First-principles data

r²SCAN + T-matrix and Boltzmann transport predicts that Sc(In) in bixbyite In2O3 (In(C2) site, q = 0) (remark: this method missed its lab check) has a 300 K lattice thermal conductivity at a defect density of 1E17 cm-3 of 13.4 W/m·K, a phononic thermal conductivity at 300 K with 1 × 10¹⁸ defects per cubic centimeter of 13.4 W/m·K, a lattice thermal conductivity at 300 K for a defect concentration of 1 × 10¹⁹ cm⁻³ of 13.4 W/m·K, a lattice thermal conductivity at 300 K for a defect concentration of 1 × 10²⁰ cm⁻³ of 13.0 W/m·K and a κ_lat(300 K) at a defect concentration of 1×10²¹ cm⁻³ of 10.8 W/m·K.
ωB97M-V/SMD//B3LYP-D4 gives Si-Si scission by HF2⁻(aq) (Si model cluster: SiH2(SiH3)-SiH3) (3 additional explicit H₂O, etchant at 1 mol L⁻¹, associative reaction path) (remark: this method missed its lab check; the change with temperature is unreliable; rough, as its top isn't a saddle) an activation free energy at 80 °C (largest rise from the reactants or any earlier minimum) of 113.4 kJ/mol and a decadic logarithm of the Eyring–Polanyi rate per bond in s⁻¹ at 80 °C with etchant at 1 mol dm⁻³ of -3.9.
HSE06 on r²SCAN geometries gives an In atom (neighbours O at 2.12, 2.12, 2.12, 2.22, 2.22 and 2.33 Å; nearest metal Ga at 3.03 Å; 4.39 Å from the defect) at an O vacancy (charge +1; the missing O was bonded to 2 In, 1 Ga and 1 Zn; nearest metals Ga at 1.8 Å, In at 2.2 Å, In at 2.6 Å, Zn at 2.7 Å and Ga at 3.7 Å) in amorphous mixed oxide of indium, gallium and zinc in the atomic proportions 3:1:2 (remark: a learned potential made the glass; it may ionize in a larger cell; this form is never the stable one in HSE06) a site-projected s spin magnetisation (PAW sphere) of 0.005 electrons, a p-projected spin density integrated over the atomic PAW sphere of 0.001 electrons and an atomic d spin population ρd within the PAW radius of 0.000 electrons.
RPBE gives v(Pd) in Pd2Al3 [P-3m1] (remark: the same calculation in r2SCAN missed its lab check on diffusion in compounds) a migration barrier in the basal plane of 1.79 eV and a sum of defect formation energy and basal-plane migration barrier, stoichiometric crystal at 300 °C of 2.70 eV.
DFT (PBEsol) predicts that S atom adsorption on the (111) surface of Cu [Fm-3m] (S in an hcp hollow at the {100}-microfaceted (A) step of unreconstructed (557), coordinated to 2 step-edge Cu and 1 terrace Cu, terrace width 12.4 Å, S spacing 7.6 Å along the step) has a vertical distance above the unrelaxed step edge of 1.54 Å, a signed horizontal distance from the ideal, unrelaxed step edge (downhill positive) of -0.65 Å and a shortest S-Cu interatomic distance of 2.18 Å.
LAK ΔSCF on r²SCAN geometries gives a Hf atom (bonded to 7 O at 2.07 to 2.38 Å and 1 F at 2.61 Å; bonded to the added F; 3.4 Å into the amorphous HfO2 from the electrode's outer plane) at F on O's site (1.9 Å into the amorphous HfO2 from the electrode's outer plane) in a stack of TiN(001)/amorphous HfO2/TiN(001) with an excess of 5.2 O atoms nm⁻² (remark: atoms' shifts narrowly missed their lab check; one small model of the interface; the stack has a lower, rebuilt form; a final state screened by an electron from the metal, up to 1 eV under the poorly screened one; the oxide's binding energies are probably too high) a Hf 4f core-level shift relative to the free HfF4 molecule (solid BE from EF, molecular BE from E_vac) of -7.97 eV.
PBEsol on HSE06 geometries gives Ga(Si) in α-quartz SiO2 [P3221] (charge 0, spin 1/2, about C1 symmetry, nucleus: Si with 4 O at 1.60 to 1.62 Å, 4.06 Å from the atom with the most spin) (remark: HSE06, which gave the structure, may spread the hole too far) a spin-up minus spin-down electron count in the atom's Voronoi cell of 0.000 electrons.
scalar-relativistic Hartree-Fock predicts that the Ba + Bi system (two neutral atoms in free space) (lowest-energy electronic solution found, vs. two non-interacting atoms) (remark: not checked against measurements; lacks spin-orbit coupling, which matters here) has an interatomic potential energy U(r) at r = 2 Å of 12.82 eV, an interatomic potential energy U(r) at r = 2.2 Å of 6.680 eV, an interatomic potential energy U(r) at r = 2.4 Å of 3.330 eV, an interatomic potential energy U(r) at r = 2.6 Å of 1.649 eV and an interatomic potential energy U(r) at r = 2.8 Å of 0.631 eV.
ωB97M-V//ωB97X-D3(BJ) gives the gas-phase abstraction GeCl4 + CH3 → GeCl3 + CH3Cl a quantum tunnelling correction factor at 100 °C from the Eckart model for the highest transition state of 1.2, a quantum tunnelling correction factor at 200 °C from the Eckart model for the highest transition state of 1.1, a quantum tunnelling correction factor at 300 °C from the Eckart model for the highest transition state of 1.1 and a quantum tunnelling correction factor at 400 °C from the Eckart model for the highest transition state of 1.
TASK predicts that an O vacancy with added F near the interface of orthorhombic Hf0.5Zr0.5O2(100) on amorphous SiO2 (0.7 Å deep in the o-phase Hf0.5Zr0.5O2, relative to interface 1) (remark: one site in one model; shallow levels aren't counted) has a stable charge state (EF at VBM of orthorhombic Hf0.5Zr0.5O2) of 1 e and a lowest-energy charge state with the Fermi level at the conduction-band minimum of orthorhombic Hf0.5Zr0.5O2 of -1 e.
ωB97M-V//PBE0-D3(BJ) gives the gas-phase reaction ZrCl3(dmae) → ZrCl3 + dmae (dmae: 2-dimethylaminoethoxo) (remark: not checked against measurements) a bond dissociation energy at 298 K (as an enthalpy) of 543.6 kJ/mol, a Gibbs free energy of reaction at 298 K and 1 bar of 481 kJ/mol, a Gibbs free energy of reaction at 500 K and 1 bar of 438 kJ/mol and a Gibbs free energy of reaction at 700 K and 1 bar of 397 kJ/mol.
DFT (PBEsol) predicts that the H_O substitutional defect in the TiN(001)/m-ZrO2(010)/TiN(001) heterostructure with 5.5 O/nm² in excess (2.0 Å from the terminating plane of the electrode at interface 1, local bonding 1 Ti + 2 Zr, density per area 9.2×10¹³ cm⁻²) (remark: one site in one model; the defect moves or rebonds away from this site; includes another atom's leaving its site; includes a wider rearrangement of the stack; not checked against measurements) has a defect formation energy for electrons exchanged with the electrode Fermi level, with respect to H2 and O2 molecules of 1.09 eV.
HSE06 hybrid DFT predicts that Mg/Sn co-substituted wurtzite AlN with cation-site fractions of 12.5% Mg and 12.5% Sn (zero pressure, one Al36Mg6Sn6N48 SQS, single-domain state) (remark: not checked against measurements) has an elastic stiffness coefficient c11 (Voigt notation) of 349 GPa, an elastic stiffness coefficient c12 (Voigt notation) of 130 GPa, an elastic stiffness coefficient c13 (Voigt notation) of 104 GPa, an elastic stiffness coefficient c33 (Voigt notation) of 317 GPa and an elastic stiffness coefficient c44 (Voigt notation) of 104 GPa.
ωB97M-V//ωB97X-D3(BJ) gives the gas-phase dissociative electron attachment e⁻ + GeH(NMe2) → Ge(NMe2) + H⁻ (remark: not checked against measurements) a thermochemical threshold at 0 K of 2.18 eV.
r²SCAN ΔSCF gives an O atom (neighbours Ga at 1.92 Å (which has 4 O), In at 2.17 Å (5 O), In at 2.22 Å (6 O), In at 2.47 Å (6 O)) in amorphous In-Ga-Zn oxide (In:Ga:Zn = 1:3:2) (defect-free, quenched sample 1) (remark: not checked against measurements; a learned potential made the glass) an O 1s core-level binding energy shift relative to the O average in the defect-free film of -0.03 eV.
r²SCAN+rVV10//rev-vdW-DF2 gives the reaction Ir(MeCp)(chd)* → Ir(chd)* + (MeCp)* on Ir(111) precovered with 3.7 NH per nm² (1.61 nm² cell, chd: 1,3-cyclohexadiene) (remark: the same calculation in rev-vdW-DF2 missed its lab check on clean surfaces' barriers; the search may have missed a lower arrangement of the layer; any barrier to entering the layer is left out; DFT didn't follow the whole path) an ETS relative to the gas-phase reactant of -0.21 eV.